Formula  Space group  Case  Functional  Remark  Result  measured
tungstenite (tungsten disulfide)  P63/mmc, hexagonal  Fe in an interstitial position (Fe_i)  G₀W₀@r2SCAN + r2SCAN+rVV10 relaxation energies  a lower state may be missing; less sure for a partly filled d or f shell; a charge may not be stable; not converged with the cell's size; not checked against measurements  trap level Et − Ev (1-/2-) 1.55 eV  -
Au atom adsorbed on the surface of a freestanding 1T-ZrSe2 monolayer  -  -  r2SCAN+rVV10  such values missed their lab check  trap level Et − Ev (1+/0) 0.62 eV; trap depth Ec − Et (1+/0) 0.22 eV; position of the +1/0 defect transition level relative to E_vac -5.37 eV; trap level Et − Ev (0/1-) 0.86 eV; trap depth Ec − Et (0/1-) -0.02 eV; position of the 0/-1 defect transition level relative to E_vac -5.13 eV  -
diamond cubic silicon  Fd-3m, cubic  complex of S at a substitutional site and C in an interstitial position (S_Si–C_i), spin state with total moment 1 μB for defect charge +1 and 0 μB for defect charge 0  DFT-HSE06  the same atoms are lower as another defect  trap level Et − Ev (1+/0) 0.17 eV; trap depth Ec − Et (1+/0) 0.97 eV  -
single Ir impurity atom in fluorosilicate glass (FSG) (SiOF) with 7% F  -  energetically preferred site of each cell, arithmetic mean over cells  DD-PBE0 on r2SCAN geometries  not checked against measurements; the glass is a bond-switching model  trap level Et − Ev (3+/2+) 1.19 eV; trap level Et − Ev (2+/1+) 4.19 eV; trap level Et − Ev (1+/0) 5.71 eV; trap level Et − Ev (0/1-) 7.53 eV  -
zinc-blende GaAs  F-43m  As on Ga's site next to a vacancy of Ga, in its lowest form at each charge  DFT-r2SCAN  -  trap level Et − Ev (0/1-) 0.17 eV; pressure coefficient of the (0/-1) charge transition level with respect to the valence band edge -5 meV/GPa; linear pressure coefficient of E_CBM − ε(0/-1) 116 meV/GPa  -
alpha-alumina  R-3c, rhombohedral  Mo in an interstitial position (Mo_i)  DD-RSH-CAM  a lower state may be missing; less sure for a partly filled d or f shell; the host's gap may be too wide; the guest may have taken a host atom's site; this method missed its lab check  trap level Et − Ev (5+/4+) 1.88 eV; trap depth Ec − Et (5+/4+) 8.10 eV; trap level Et − Ev (4+/3+) 3.26 eV; trap depth Ec − Et (4+/3+) 6.72 eV; trap level Et − Ev (3+/2+) 6.05 eV; trap depth Ec − Et (3+/2+) 3.93 eV  -
Pb2ZrTiO6  R3m  interstitial N  DFT-HSE06  a lower state may be missing; the host's gap is unsure; this method missed its lab check  trap level Et − Ev (3+/0) 1.58 eV; trap depth Ec − Et (3+/0) 2.35 eV; trap level Et − Ev (0/1-) 1.73 eV; trap depth Ec − Et (0/1-) 2.19 eV  -
4H-silicon carbide  P63mc, hexagonal  Ag in an interstitial position (Ag_i), spin state with total moment 0 μB for defect charge +1 and 1 μB for defect charge 0  DFT-r2SCAN  one charge is never the lowest (negative U); this method missed its lab check  trap level Et − Ev (1+/0) 1.92 eV; trap depth Ec − Et (1+/0) 0.69 eV  -
2H-molybdenum disulfide  -  Pd atom occupying a Mo lattice site (PdMo)  G₀W₀@r2SCAN + r2SCAN+rVV10 relaxation energies  less sure for a partly filled d or f shell; a charge may not be stable; a lower state may be missing; a doubtful quasiparticle; not converged with the cell's size; not checked against measurements  trap level Et − Ev (1-/2-) 1.40 eV  -
CuAu-ordered GaAlAs2  P-4m2  P on Al's site, an ordered alloy  r2SCAN with HSE06 band edges  -  trap level Et − Ev (2+/1+) 0.75 eV; trap depth Ec − Et (2+/1+) 1.09 eV; trap level Et − Ev (1+/0) 1.12 eV; trap depth Ec − Et (1+/0) 0.73 eV  -
extra O atom on the surface of free-standing puckered monolayer SnSe  -  -  dielectric-dependent range-separated hybrid r2SCAN  the same atoms are lower as another defect; a charge between them is left out, and may be lower; an unsure charge correction; such values missed their lab check  trap level Et − Ev (2+/0) 0.12 eV; trap depth Ec − Et (2+/0) 2.07 eV; position of the +2/0 defect transition level relative to E_vac -4.96 eV  -
BiSbTe3  P2/m, monoclinic  Zr atom occupying a Bi lattice site (ZrBi), alloy with an ordered atomic arrangement  DD-RSH-CAM + a hydrogenic model with r2SCAN's band mass  an unsure finite-size correction; spin-orbit coupling matters here, and is left out; less sure for a partly filled d or f shell; this method missed its lab check  trap level Et − Ev (1+/0) 0.46 eV; trap depth Ec − Et (1+/0) 0.00 eV  -
tetragonal rutile tin dioxide  -  As in an interstitial position (As_i)  HSE06 + a hydrogenic model with r2SCAN's band mass  a lower state may be missing; the host's gap may be too narrow; the guest may have taken a host atom's site; this method missed its lab check  trap level Et − Ev (3+/2+) 2.64 eV; trap depth Ec − Et (3+/2+) 0.22 eV  -
zinc-blende SiGe  F-43m  S on Si's site, an ordered alloy, in its lowest form at each charge  DFT-HSE06  not checked against measurements  trap level Et − Ev (1+/0) 0.75 eV; pressure coefficient of the (+1/0) charge transition level with respect to the valence band edge 0 meV/GPa; linear pressure coefficient of E_CBM − ε(+1/0) -17 meV/GPa  -
orthorhombic germanium selenide  -  La atom occupying a Ge lattice site (LaGe)  DD-RSH-CAM + a hydrogenic model with r2SCAN's band mass  less sure for a partly filled d or f shell; this method missed its lab check  trap level Et − Ev (1+/0) 1.29 eV; trap depth Ec − Et (1+/0) 0.01 eV  -
monoclinic HfO2  P21/c  C on O's site next to Si on Hf's site, in its lowest form at each charge  DD-r2SCAN  its two charges lie on unlike sites or axes; not checked against measurements  trap level Et − Ev (2+/2-) 3.86 eV; pressure coefficient of the (+2/-2) charge transition level with respect to the valence band edge 18 meV/GPa; linear pressure coefficient of E_CBM − ε(+2/-2) -10 meV/GPa  -
alpha-germanium  -  Au at a substitutional site (AuGe)  DFT-HSE06  an unsure finite-size correction; spin-orbit coupling matters here, and is left out; less sure for a partly filled d or f shell; a charge may not be stable; this method missed its lab check  trap level Et − Ev (1+/0) 0.08 eV; trap depth Ec − Et (1+/0) 0.68 eV  Ge (Fd-3m): defect level above the valence band 0.04 eV (for Au, donor, lowest Au level), defect level below the conduction band 0.7 eV (for Au, donor)
rutile germanium dioxide  -  complex of a Ge monovacancy and H in an interstitial position (V_Ge–H_i), minimum-energy configuration at every charge state  DFT-HSE06  not checked against measurements  trap level Et − Ev (2-/3-) 1.74 eV; pressure coefficient of the (-2/-3) charge transition level with respect to the valence band edge 10 meV/GPa; linear pressure coefficient of E_CBM − ε(-2/-3) 43 meV/GPa  -
one excess Mg atom in hydrogenated a-Si with 10% H  -  energetically preferred site of each cell, arithmetic mean over cells  DFT-r2SCAN  not checked against measurements; a learned potential made the glass  trap level Et − Ev (2+/0) 0.22 eV  -
rhombohedral yttrium oxyfluoride  -  C in an interstitial position (C_i)  DD-RSH-CAM  a lower state may be missing; the host's gap may be too wide; this method missed its lab check  trap level Et − Ev (4+/2+) 4.30 eV; trap depth Ec − Et (4+/2+) 4.22 eV; trap level Et − Ev (2+/1+) 4.65 eV; trap depth Ec − Et (2+/1+) 3.87 eV; trap level Et − Ev (1+/0) 5.44 eV; trap depth Ec − Et (1+/0) 3.09 eV  -
a vacancy of Cl in free-standing monolayer BiOCl  -  -  dielectric-dependent range-separated hybrid r2SCAN  such values missed their lab check  trap level Et − Ev (1-/2-) 4.62 eV; trap depth Ec − Et (1-/2-) 0.31 eV; position of the -1/-2 defect transition level relative to E_vac -4.18 eV; trap level Et − Ev (1+/1-) 3.98 eV; trap depth Ec − Et (1+/1-) 0.95 eV; position of the +1/-1 defect transition level relative to E_vac -4.83 eV  -
rhombohedral lithium niobate  R3c, rhombohedral  Cu in an interstitial position (Cu_i)  G₀W₀@r2SCAN + r2SCAN relaxation energies  a lower state may be missing; less sure for a partly filled d or f shell; an unsure finite-size correction; the carriers may be the host's own; a charge may not be stable; the host's gap is unsure; the guest may have taken a host atom's site; not converged with the cell's size; not checked against measurements  trap level Et − Ev (5+/4+) 0.45 eV  -
disilicon dinitride oxide  Cmc21, orthorhombic  B in an interstitial position (B_i)  DD-RSH-CAM  a lower state may be missing; the host's gap may be too wide; this method missed its lab check  trap level Et − Ev (3+/2+) 2.13 eV; trap depth Ec − Et (3+/2+) 5.98 eV; trap level Et − Ev (2+/1+) 3.01 eV; trap depth Ec − Et (2+/1+) 5.10 eV; trap level Et − Ev (1+/0) 3.62 eV; trap depth Ec − Et (1+/0) 4.48 eV  -
wurtzite beryllium oxide  P63mc, hexagonal  vanadium atom occupying a Be lattice site  DFT-HSE06  less sure for a partly filled d or f shell; the host's gap may be too narrow; this method missed its lab check  trap level Et − Ev (0/1-) 7.44 eV; trap depth Ec − Et (0/1-) 2.12 eV; trap level Et − Ev (1-/2-) 8.87 eV; trap depth Ec − Et (1-/2-) 0.69 eV; trap level Et − Ev (2-/3-) 9.15 eV; trap depth Ec − Et (2-/3-) 0.41 eV  -
N on O's site in amorphous In-Ga-Zn oxide (In:Ga:Zn = 2:3:1)  -  at an O site originally bonded to Ga at 1.83 Å, Ga at 1.87 Å, In at 2.16 Å  DFT-r2SCAN  a learned potential made the glass; not checked against measurements, and a related check on crystals missed; one site in one model  trap level Et − Ev (1+/1-) 0.41 eV  -
β-silicon nitride  -  Pd atom occupying a Si lattice site (PdSi), spin state with total moment 3 μB for defect charge -1 and 2 μB for defect charge -2  DFT-r2SCAN  the spin is unsure; this method missed its lab check  trap level Et − Ev (1-/2-) 2.25 eV; trap depth Ec − Et (1-/2-) 2.74 eV  -
ordered Hf0.5Zr0.5O2  P21, monoclinic  W atom occupying a Hf lattice site (WHf), alloy with an ordered atomic arrangement  r2SCAN with HSE06 band edges  spin-orbit coupling matters here, and is left out; less sure for a partly filled d or f shell; a charge may not be stable; the host's gap may be too narrow  trap level Et − Ev (3-/4-) 5.00 eV; trap depth Ec − Et (3-/4-) 0.70 eV  -
interstitial Ca in amorphous SiBCN containing 8% H  -  energetically preferred site of each cell, arithmetic mean over cells  r2SCAN+rVV10 on r2SCAN geometries  not checked against measurements; the glass is a bond-switching model; the guest binds to a flaw of the glass in some cells; a charge between them is left out, as it didn't stay on the guest  trap level Et − Ev (2+/0) 0.35 eV  -
interstitial In atom in amorphous SiOC with 9% C and no H  -  energetically preferred site of each cell, arithmetic mean over cells  DD-PBE0 on r2SCAN geometries  not checked against measurements; the glass is a bond-switching model; charge or spin leaves the guest in some cells  trap level Et − Ev (1+/0) 5.52 eV  -
an adatom of Cl on free-standing monolayer GaS  -  -  r2SCAN+rVV10  such values missed their lab check  trap level Et − Ev (1+/0) 1.15 eV; trap depth Ec − Et (1+/0) 1.66 eV; position of the +1/0 defect transition level relative to E_vac -5.34 eV; trap level Et − Ev (0/1-) 1.67 eV; trap depth Ec − Et (0/1-) 1.14 eV; position of the 0/-1 defect transition level relative to E_vac -4.83 eV  -
wurtzite aluminum nitride  -  B atom occupying a N lattice site (BN)  DFT-HSE06  the host's gap may be too narrow  trap level Et − Ev (4+/3+) 1.34 eV; trap depth Ec − Et (4+/3+) 4.26 eV; trap level Et − Ev (1+/0) 2.00 eV; trap depth Ec − Et (1+/0) 3.60 eV; trap level Et − Ev (0/1-) 2.85 eV; trap depth Ec − Et (0/1-) 2.75 eV  -
Ta3N5  Cmcm  Ru on Ta's site, on the 8f site with 6 N neighbours at a mean 2.09 Å  DD-RSH-CAM  less sure for a partly filled d or f shell  trap level Et − Ev (3+/0) 0.96 eV; trap depth Ec − Et (3+/0) 1.34 eV; trap level Et − Ev (0/1-) 1.28 eV; trap depth Ec − Et (0/1-) 1.02 eV; trap level Et − Ev (1-/2-) 1.58 eV; trap depth Ec − Et (1-/2-) 0.72 eV  -